{"compound": "InP(110) slab, initially bare, with I surface coverage of 8.2 atoms per square nanometre", "system": "reaction 1/2 I2(g) → I(surface), 1.47 nm² cell", "method": "RPBE//r2SCAN+rVV10", "remark": "r2SCAN+rVV10 missed its lab check on metals; a rebuilt layer, which a real surface needn't reach", "mean reaction energy between zero coverage and this coverage [eV]": -0.68, "mean reaction energy between 5.4 nm⁻² and this coverage [eV]": -0.33}
{"compound": "hydroxylated m-ZrO2(-111) (4.5 bridging OH/nm²) after adsorption of 0.8 HCl/nm²", "system": "reaction HCl(g) → HCl(surface, split or whole), 1.33 nm² cell", "method": "r2SCAN+rVV10", "remark": "not checked against measurements; a rebuilt layer, which a real surface needn't reach", "mean reaction energy between zero coverage and this coverage [eV]": -1.91}
{"compound": "ZrN(100) slab, initially bare, with O surface coverage of 19.1 atoms per square nanometre", "system": "reaction O(g) → O(surface), 0.84 nm² cell", "method": "r2SCAN+rVV10", "remark": "not checked against measurements; a rebuilt layer, which a real surface needn't reach; the slab may be too thin", "mean reaction energy between zero coverage and this coverage [eV]": -6.53}
{"compound": "initially bare 4H-SiC(11-20), after adsorbing 3.7 S per nm²", "system": "reaction 1/2 S2(g) → S(surface), 1.07 nm² cell", "method": "HSE06//r2SCAN+rVV10", "remark": "r2SCAN+rVV10 missed its lab check on metals", "mean reaction energy between zero coverage and this coverage [eV]": -2.22, "mean reaction energy between 0.9 nm⁻² and this coverage [eV]": -2.30}
{"compound": "GaN(0001) having three Ga–NH2 and one Ga–NH3 per four top-layer Ga atoms, with 2.9 Ga–NH2 per nm² then converted to Ga–Br", "system": "reaction NH2(surface) + 1/2 Br2(g) → Br(surface) + 1/2 N2(g) + H2(g), 1.05 nm² cell", "method": "RPBE//r2SCAN+rVV10", "remark": "not checked against measurements; a rebuilt layer, which a real surface needn't reach; the polar slab has an unscreened field", "mean reaction energy between zero coverage and this coverage [eV]": -0.88}
{"compound": "hexagonal La2O3(0001), clean at the outset, after O→F exchange of 0.8 O per nm² with 2 F per O removed", "system": "reaction O(surface) + 2 HF(g) → 2 F(surface) + H2O(g), 1.20 nm² cell", "method": "RPBE//r2SCAN+rVV10", "remark": "not checked against measurements", "mean reaction energy between zero coverage and this coverage [eV]": -1.89}
{"compound": "clean Au(111) surface after uptake of 20.6 F atoms/nm²", "system": "reaction 1/2 F2(g) → F(surface), 0.87 nm² cell", "method": "RPBE//r2SCAN+rVV10", "remark": "r2SCAN+rVV10 missed its lab check; a rebuilt layer, which a real surface needn't reach", "mean reaction energy between zero coverage and this coverage [eV]": -1.32, "mean reaction energy between 13.7 nm⁻² and this coverage [eV]": -1.36}
{"compound": "initially bare β-Si3N4(10-10), after adsorbing 6.0 H per nm²", "system": "reaction 1/2 H2(g) → H(surface), 1.32 nm² cell", "method": "r2SCAN+rVV10", "remark": "not checked against measurements; a rebuilt layer, which a real surface needn't reach", "mean reaction energy between zero coverage and this coverage [eV]": -1.64, "mean reaction energy between 4.5 nm⁻² and this coverage [eV]": -1.48}
{"compound": "HF-loaded (4.0 per nm²) AlN(0001) with 75 % F coverage relative to top-layer Al", "system": "reaction HF(g) → HF(surface, split or whole), 1.00 nm² cell", "method": "RPBE//r2SCAN+rVV10", "remark": "not checked against measurements; a rebuilt layer, which a real surface needn't reach; the polar slab has an unscreened field", "mean reaction energy between zero coverage and this coverage [eV]": -1.69, "mean reaction energy between 2.0 nm⁻² and this coverage [eV]": -1.96}
{"compound": "clean Rh(111) surface after uptake of 4.0 F atoms/nm²", "system": "reaction HF(g) → F(surface) + 1/2 H2(g), 0.75 nm² cell", "method": "r2SCAN+rVV10", "remark": "this method missed its lab check; r2SCAN+rVV10's magnetism here may be an artefact", "mean reaction energy between zero coverage and this coverage [eV]": -0.07}
{"compound": "clean SrO-terminated tetragonal SrTiO3(001) surface after substitution of 0.8 O nm⁻² by 2 F each", "system": "reaction O(surface) + 2 HF(g) → 2 F(surface) + H2O(g), 1.21 nm² cell", "method": "rev-vdW-DF2//r2SCAN+rVV10", "remark": "not checked against measurements", "mean reaction energy between zero coverage and this coverage [eV]": -2.58}
{"compound": "F-adsorbed Si(111) (θ = 11.7 F/nm², clean starting surface: 2×2 with adatoms and rest atoms)", "system": "reaction F(g) → F(surface), 1.53 nm² cell", "method": "RPBE//r2SCAN+rVV10", "remark": "r2SCAN+rVV10 missed its lab check on metals; a rebuilt layer, which a real surface needn't reach", "mean reaction energy between zero coverage and this coverage [eV]": -5.18}
{"compound": "initially bare rutile GeO2(110), after replacing 2.8 O per nm² by S", "system": "reaction O(surface) + H2S(g) → S(surface) + H2O(g), 1.07 nm² cell", "method": "r2SCAN+rVV10", "remark": "not checked against measurements; sensitive to the slab's thickness", "mean reaction energy between zero coverage and this coverage [eV]": 0.13, "mean reaction energy between 1.9 nm⁻² and this coverage [eV]": 0.30}
{"compound": "restructured C54 TiSi2(001) with 7.7 I nm⁻² adsorbed on the initially bare surface", "system": "reaction I(g) → I(surface), 1.57 nm² cell", "method": "r2SCAN+rVV10", "remark": "not checked against measurements; a rebuilt layer, which a real surface needn't reach", "mean reaction energy between zero coverage and this coverage [eV]": -2.66}
{"compound": "clean Ag(111) surface after uptake of 10.4 N atoms/nm²", "system": "reaction 1/2 N2(g) → N(surface), 0.86 nm² cell", "method": "RPBE//r2SCAN+rVV10", "remark": "r2SCAN+rVV10 missed its lab check; a rebuilt layer, which a real surface needn't reach", "mean reaction energy between zero coverage and this coverage [eV]": 3.01, "mean reaction energy between 7.0 nm⁻² and this coverage [eV]": 3.11}
{"compound": "Ge(100)-(2×1), with one Cl on each dimer atom, after adsorbing 1.6 O per nm²", "system": "reaction 1/2 O2(g) → O(surface), 1.28 nm² cell", "method": "rev-vdW-DF2//r2SCAN+rVV10", "remark": "r2SCAN+rVV10 missed its lab check on metals; a rebuilt layer, which a real surface needn't reach", "mean reaction energy between zero coverage and this coverage [eV]": -2.38, "mean reaction energy between 0.8 nm⁻² and this coverage [eV]": -2.38}